{"formula": "Li7TaO6", "sg": "#146", "xc": "Boltzmann equation in r2SCAN", "mean lattice thermal conductivity in r2SCAN at 300 K [W/(m K)]": 3.7}
{"formula": "BaSeO4", "sg": "#88", "case": "temperature: 300", "xc": "Boltzmann equation in r2SCAN", "mean lattice thermal conductivity in r2SCAN at 300 K [W/(m K)]": 1.35, "lattice thermal conductivity in its worst direction at 300 K by the Boltzmann equation in r2SCAN [W/(m K)]": 1.13, "ratio of the best direction's lattice thermal conductivity to the worst's at 300 K by the Boltzmann equation in r2SCAN": 1.30, "mean width of the phonons, as a share of their frequency, at 300 K by the Boltzmann equation in r2SCAN [%]": 4.7, "share of the lattice thermal conductivity that is tunnelling between modes at 300 K by the Boltzmann equation in r2SCAN [%]": 21}
{"formula": "LiYZnN2", "sg": "#156", "case": "temperature: 300", "xc": "Boltzmann equation in r2SCAN", "mean lattice thermal conductivity in r2SCAN at 300 K [W/(m K)]": 9.9, "lattice thermal conductivity in its worst direction at 300 K by the Boltzmann equation in r2SCAN [W/(m K)]": 9.79, "ratio of the best direction's lattice thermal conductivity to the worst's at 300 K by the Boltzmann equation in r2SCAN": 1.02, "mean width of the phonons, as a share of their frequency, at 300 K by the Boltzmann equation in r2SCAN [%]": 2.2, "share of the lattice thermal conductivity that is tunnelling between modes at 300 K by the Boltzmann equation in r2SCAN [%]": 2}
{"formula": "LiBeVO4", "sg": "Cmcm", "case": "temperature: 300", "xc": "Boltzmann equation in r2SCAN", "mean lattice thermal conductivity in r2SCAN at 300 K [W/(m K)]": 7.2, "lattice thermal conductivity in its worst direction at 300 K by the Boltzmann equation in r2SCAN [W/(m K)]": 3.05, "ratio of the best direction's lattice thermal conductivity to the worst's at 300 K by the Boltzmann equation in r2SCAN": 4.93, "mean width of the phonons, as a share of their frequency, at 300 K by the Boltzmann equation in r2SCAN [%]": 6.4, "share of the lattice thermal conductivity that is tunnelling between modes at 300 K by the Boltzmann equation in r2SCAN [%]": 7}
{"formula": "delafossite CuGaO2", "sg": "R-3m", "xc": "Boltzmann equation in r2SCAN", "mean lattice thermal conductivity in r2SCAN at 300 K [W/(m K)]": 29.6}
{"formula": "RhIrS3", "sg": "#148", "case": "temperature: 300", "xc": "Boltzmann equation in r2SCAN", "mean lattice thermal conductivity in r2SCAN at 300 K [W/(m K)]": 22.6}
{"formula": "Zn2TiON2", "sg": "Cmc21", "xc": "Boltzmann equation in r2SCAN", "mean lattice thermal conductivity in r2SCAN at 300 K [W/(m K)]": 6.7}
{"formula": "Ca3UO6", "sg": "#14", "case": "temperature: 300", "xc": "Boltzmann equation in r2SCAN", "mean lattice thermal conductivity in r2SCAN at 300 K [W/(m K)]": 1.6, "lattice thermal conductivity in its worst direction at 300 K by the Boltzmann equation in r2SCAN [W/(m K)]": 1.46, "ratio of the best direction's lattice thermal conductivity to the worst's at 300 K by the Boltzmann equation in r2SCAN": 1.20, "mean width of the phonons, as a share of their frequency, in r2SCAN at 300 K [%]": 7.6, "share of the lattice thermal conductivity that is tunnelling between modes at 300 K by the Boltzmann equation in r2SCAN [%]": 39}
{"formula": "NaHoTiO4", "sg": "#113", "case": "temperature: 300", "xc": "Boltzmann equation in r2SCAN", "mean lattice thermal conductivity in r2SCAN at 300 K [W/(m K)]": 2.45, "lattice thermal conductivity in its worst direction at 300 K by the Boltzmann equation in r2SCAN [W/(m K)]": 1.21, "ratio of the best direction's lattice thermal conductivity to the worst's at 300 K by the Boltzmann equation in r2SCAN": 2.53, "mean width of the phonons, as a share of their frequency, in r2SCAN at 300 K [%]": 5.4, "share of the lattice thermal conductivity that is tunnelling between modes at 300 K by the Boltzmann equation in r2SCAN [%]": 28}
{"formula": "RbAgF6", "sg": "#148", "case": "temperature: 300", "xc": "Boltzmann equation in r2SCAN", "mean lattice thermal conductivity in r2SCAN at 300 K [W/(m K)]": 0.79, "lattice thermal conductivity in its worst direction at 300 K by the Boltzmann equation in r2SCAN [W/(m K)]": 0.68, "ratio of the best direction's lattice thermal conductivity to the worst's at 300 K by the Boltzmann equation in r2SCAN": 1.49, "mean width of the phonons, as a share of their frequency, at 300 K by the Boltzmann equation in r2SCAN [%]": 6.9, "share of the lattice thermal conductivity that is tunnelling between modes at 300 K by the Boltzmann equation in r2SCAN [%]": 23}
{"formula": "Rb2TeO4", "sg": "#91", "case": "temperature: 300", "xc": "Boltzmann equation in r2SCAN", "mean lattice thermal conductivity in r2SCAN at 300 K [W/(m K)]": 0.85, "lattice thermal conductivity in its worst direction at 300 K by the Boltzmann equation in r2SCAN [W/(m K)]": 0.60, "ratio of the best direction's lattice thermal conductivity to the worst's at 300 K by the Boltzmann equation in r2SCAN": 2.28, "mean width of the phonons, as a share of their frequency, at 300 K by the Boltzmann equation in r2SCAN [%]": 3.0, "share of the lattice thermal conductivity that is tunnelling between modes at 300 K by the Boltzmann equation in r2SCAN [%]": 24}
{"formula": "ZnTiN2", "sg": "#122", "case": "temperature: 300", "xc": "Boltzmann equation in r2SCAN", "mean lattice thermal conductivity in r2SCAN at 300 K [W/(m K)]": 27.8}